Simulation summary

With HSE06, we obtain for Ni at an interstitial site (Ni<sub>i</sub>) in zinc blende SeZn (with the pure elements as reservoirs) (remark: a lower state may be missing; a hybrid suits this metal reservoir poorly; not checked against measurements) a formation energy with Fermi level in mid gap of 1.19 eV, a most stable charge with Fermi level in mid gap of 1 e, a formation energy with Fermi level at valence band top (charge +2) of -0.28 eV, a formation energy with Fermi level at valence band top (charge +1) of -0.02 eV and a formation energy with Fermi level at valence band top (charge 0) of 1.86 eV.

Calculations on Ti at an interstitial site (Ti<sub>i</sub>) in 3C-GaP (with the pure elements as reservoirs) with rev-vdW-DF2 with HSE06 band edges (remark: a lower state may be missing; not checked against measurements) yield a formation energy with Fermi level in mid gap of 2.07 eV and a most stable charge with Fermi level in mid gap of 1 e.

Calculations on a C-on-Sb substitution (CSb) in rhombohedral Sb<sub>2</sub>Te<sub>3</sub> (with the pure elements as reservoirs) with HSE06 (remark: an unsure finite-size correction; not checked against measurements) yield a formation energy with Fermi level in mid gap of 4.33 eV, a most stable charge with Fermi level in mid gap of 0.00 e, a formation energy with Fermi level at valence band top (charge +1) of 4.21 eV, a formation energy with Fermi level at valence band top (charge 0) of 4.33 eV and a formation energy with Fermi level at valence band top (charge -1) of 4.59 eV.

Calculations on a Bi-on-In substitution (BiIn) in rhombohedral GaInO<sub>4</sub>Zn (R3m) (with the pure elements as reservoirs) with HSE06 (remark: not checked against measurements) yield a formation energy with Fermi level in mid gap of 1.95 eV, a most stable charge with Fermi level in mid gap of 2 e, a formation energy with Fermi level at valence band top (charge +2) of -1.09 eV and a formation energy with Fermi level at valence band top (charge 0) of 2.10 eV.

Calculations on an In-on-Zr substitution (InZr) in zircon-type O<sub>4</sub>SiZr (with the pure elements as reservoirs) with r2SCAN with HSE06 band edges (remark: not checked against measurements) yield a formation energy with Fermi level in mid gap of 6.37 eV and a most stable charge with Fermi level in mid gap of -1 e.

Calculations on a La-on-B substitution (LaB) in zinc blende BP (F-43m) (with the pure elements as reservoirs) with r2SCAN with HSE06 band edges (remark: not converged with the cell's size; not checked against measurements) yield a formation energy with Fermi level in mid gap of 6.86 eV and a most stable charge with Fermi level in mid gap of 0.00 e.

Calculations on B at an interstitial site (B<sub>i</sub>) in triclinic Ge<sub>4</sub>SSe<sub>3</sub> (P-1) (an ordered alloy, with the pure elements as reservoirs) with rev-vdW-DF2 with HSE06 band edges (remark: a lower state may be missing; not checked against measurements) yield a formation energy with Fermi level in mid gap of 2.03 eV and a most stable charge with Fermi level in mid gap of 1 e.

Calculations on a N-on-O substitution (NO) in monoclinic O<sub>2</sub>Zr (on the 4e site with 3 Zr + 1 O neighbours at a mean 2.21 Å, with the pure elements as reservoirs) with r2SCAN with HSE06 band edges (remark: not checked against measurements) yield a formation energy with Fermi level in mid gap of 4.95 eV and a most stable charge with Fermi level in mid gap of -1 e.

Calculations on As at an interstitial site (As<sub>i</sub>) in rhombohedral O<sub>6</sub>Pb<sub>2</sub>TiZr (R3m) (with the pure elements as reservoirs) with HSE06 (remark: a lower state may be missing; not checked against measurements) yield a formation energy with Fermi level in mid gap of 3.27 eV, a most stable charge with Fermi level in mid gap of 3 e, a formation energy with Fermi level at valence band top (charge +3) of -2.62 eV, a formation energy with Fermi level at valence band top (charge +2) of -0.23 eV and a formation energy with Fermi level at valence band top (charge +1) of 2.31 eV.

With rev-vdW-DF2 with HSE06 band edges, we obtain for P on Si's site in alpha-Si3N4 (P31c) (on the 6c site with 4 N neighbours at a mean 1.73 Å, with the pure elements as reservoirs) (remark: not checked against measurements) a formation energy with Fermi level in mid gap of 3.00 eV and a most stable charge with Fermi level in mid gap of 1 e.

Calculations on Sb on S's site in zinc-blende CdS (F-43m) (with the pure elements as reservoirs) with HSE06 (remark: not checked against measurements) yield a formation energy with Fermi level in mid gap of 2.98 eV, a most stable charge with Fermi level in mid gap of 0.00 e, a formation energy with Fermi level at valence band top (charge +3) of 1.23 eV, a formation energy with Fermi level at valence band top (charge +1) of 2.16 eV, a formation energy with Fermi level at valence band top (charge 0) of 2.98 eV and a formation energy with Fermi level at valence band top (charge -1) of 4.26 eV.

With r2SCAN+rVV10 with HSE06 band edges, we obtain for N at an interstitial site (N<sub>i</sub>) in sphalerite TeZn (with the pure elements as reservoirs) (remark: a lower state may be missing; not checked against measurements) a formation energy with Fermi level in mid gap of 3.26 eV and a most stable charge with Fermi level in mid gap of -1 e.

Calculations on a Sn-on-Ti substitution (SnTi) in tetragonal O<sub>3</sub>PbTi (with the pure elements as reservoirs) with rev-vdW-DF2 with HSE06 band edges (remark: not checked against measurements) yield a formation energy with Fermi level in mid gap of 4.96 eV and a most stable charge with Fermi level in mid gap of 0.00 e.

With rev-vdW-DF2 with HSE06 band edges, we obtain for Mn on Al's site in zinc-blende AlAs (F-43m) (with the pure elements as reservoirs) (remark: not checked against measurements) a formation energy with Fermi level in mid gap of 1.68 eV and a most stable charge with Fermi level in mid gap of -1 e.

With rev-vdW-DF2 with HSE06 band edges, we obtain for As at an interstitial site (As<sub>i</sub>) in zinc blende AlP (with the pure elements as reservoirs) (remark: a lower state may be missing; not checked against measurements) a formation energy with Fermi level in mid gap of 3.66 eV and a most stable charge with Fermi level in mid gap of 1 e.

With HSE06, we obtain for a Cd-on-Ga substitution (CdGa) in monoclinic Al<sub>7</sub>GaN<sub>8</sub> (Cm) (an ordered alloy, with the pure elements as reservoirs) (remark: a lower state may be missing; not checked against measurements) a formation energy with Fermi level in mid gap of 3.18 eV, a most stable charge with Fermi level in mid gap of -1 e, a formation energy with Fermi level at valence band top (charge +1) of 4.44 eV, a formation energy with Fermi level at valence band top (charge 0) of 4.84 eV and a formation energy with Fermi level at valence band top (charge -1) of 5.80 eV.

Calculations on a Mo-on-Hf substitution (MoHf) in zircon-type HfO<sub>4</sub>Si (in the growth that favours it most, with chemical potentials relative to the elements of -2.09 eV for Mo and -7.4 eV for Hf) with r2SCAN with HSE06 band edges (remark: not checked against measurements) yield a formation energy with Fermi level in mid gap of 1.73 eV.

With r2SCAN+rVV10 with HSE06 band edges, we obtain for a Cu-on-In substitution (CuIn) in ZB AsIn (with the pure elements as reservoirs) (remark: not checked against measurements) a formation energy with Fermi level in mid gap of 2.07 eV and a most stable charge with Fermi level in mid gap of -1 e.

Calculations on a Na-on-As substitution (NaAs) in monoclinic As<sub>2</sub>Se<sub>3</sub> (P2<sub>1</sub>/c) (on the 4e site with 3 Se neighbours at a mean 2.42 Å, with the pure elements as reservoirs) with HSE06 (remark: not checked against measurements) yield a formation energy with Fermi level in mid gap of -0.82 eV, a most stable charge with Fermi level in mid gap of 0.00 e, a formation energy with Fermi level at valence band top (charge +2) of -1.88 eV, a formation energy with Fermi level at valence band top (charge 0) of -0.82 eV and a formation energy with Fermi level at valence band top (charge -2) of 1.92 eV.

With HSE06, we obtain for a Mn-on-Ge substitution (MnGe) in tetragonal GeSi<sub>3</sub> (P-4m2) (an ordered alloy, with the pure elements as reservoirs) (remark: a hybrid suits this metal reservoir poorly; not checked against measurements) a formation energy with Fermi level in mid gap of 1.79 eV, a most stable charge with Fermi level in mid gap of 0.00 e, a formation energy with Fermi level at valence band top (charge +1) of 1.74 eV, a formation energy with Fermi level at valence band top (charge 0) of 1.79 eV and a formation energy with Fermi level at valence band top (charge -1) of 2.33 eV.

With r2SCAN with HSE06 band edges, we obtain for interstitial Ta in HfO2 (Pca21) (with the pure elements as reservoirs) (remark: a lower state may be missing; an unsure finite-size correction; not checked against measurements) a formation energy with Fermi level in mid gap of 4.92 eV and a most stable charge with Fermi level in mid gap of 4 e.

Calculations on a Gd-on-Zr substitution (GdZr) in monoclinic HfO<sub>4</sub>Zr (P2<sub>1</sub>) (an ordered alloy, with the pure elements as reservoirs) with r2SCAN with HSE06 band edges (remark: the guest's 4f shell is frozen; not checked against measurements) yield a formation energy with Fermi level in mid gap of 0.91 eV and a most stable charge with Fermi level in mid gap of -1 e.

Calculations on an Al-on-In substitution (AlIn) in bixbyite In<sub>2</sub>O<sub>3</sub> (Ia-3) (on the 8a site with 6 O neighbours at a mean 2.18 Å, with the pure elements as reservoirs) with HSE06 (remark: not checked against measurements) yield a formation energy with Fermi level in mid gap of -2.90 eV, a most stable charge with Fermi level in mid gap of 0.00 e, a formation energy with Fermi level at valence band top (charge +2) of -3.92 eV and a formation energy with Fermi level at valence band top (charge 0) of -2.90 eV.

Calculations on a Sb-on-Sn substitution (SbSn) in α-OSn (P4/nmm) (with the pure elements as reservoirs) with r2SCAN+rVV10 with HSE06 band edges (remark: an unsure finite-size correction; not checked against measurements) yield a formation energy with Fermi level in mid gap of 0.92 eV and a most stable charge with Fermi level in mid gap of 1 e.